Calculated properties

Compound, Space group, Method, Energy of formation [eV/atom]
tetragonal GaHg2AgS4, "I-42m, No. 121", HSE06 hybrid DFT, -0.44
trigonal Mn2BiO6, "P-31m, No. 162", r2SCAN meta-GGA, -1.74
orthorhombic Al5Pt3Sr2, "Ibam, No. 72", r2SCAN meta-GGA, -0.90
cubic RhNiNb6, "Pm-3, No. 200", r2SCAN meta-GGA, -0.19
trigonal V4Ni2O9, "P-3c1, No. 165", r2SCAN+rVV10, -2.31
triclinic NbEuNdBaO6, "P-1, No. 2", r2SCAN meta-GGA, -3.26
orthorhombic CoY3O6, "Cmc21, No. 36", r2SCAN+U, -3.25
hexagonal Ca3La3B5O15, "P63mc, No. 186", r2SCAN meta-GGA, -3.27